Computed values

At the DFT (r2SCAN) level, a Ga<sub>2</sub>Rh<sub>4</sub>MnMg(001) slab (space group P4/mmm, No. 123) (terminated by half a layer of MgGa over 2 Rh) shows a m<sub>loc</sub> of the uppermost Mn sites of 3.73 Bohr magnetons. According to r2SCAN with HSE06 band edges, Mg on Sc's site in MgScGaO4 (space group Imma) (remark: further charges may be stable) has a 300 K emission peak width (FWHM) for capture of a CBM electron by the 0 charge state of 0.70 eV. According to DFT (r2SCAN), Y substituting for La paired with Sr substituting for La in hexagonal La<sub>2</sub>O<sub>3</sub> (space group P-3m1, No. 164) has an association energy for Sr<sub>La</sub> (q = -1) + Y<sub>La</sub> (q = 0) ⇌ (Sr<sub>La</sub>-Y<sub>La</sub>) (q = -1) (energy cost of separating the pair) of 0.00 eV. At the hybrid DFT (HSE06) level, S substituting for O paired with Mg substituting for Hf in monoclinic HfO<sub>2</sub> shows an association energy for Mg<sub>Hf</sub> (q = -2) + S<sub>O</sub> (q = +4) ⇌ (Mg<sub>Hf</sub>-S<sub>O</sub>) (q = +2) (energy cost of separating the pair) of 4.22 eV, an association energy for Mg<sub>Hf</sub> (q = -2) + S<sub>O</sub> (q = +2) ⇌ (Mg<sub>Hf</sub>-S<sub>O</sub>) (q = 0) (energy cost of separating the pair) of 2.09 eV and an association energy for Mg<sub>Hf</sub> (q = -2) + S<sub>O</sub> (q = 0) ⇌ (Mg<sub>Hf</sub>-S<sub>O</sub>) (q = -2) (energy cost of separating the pair) of 0.94 eV.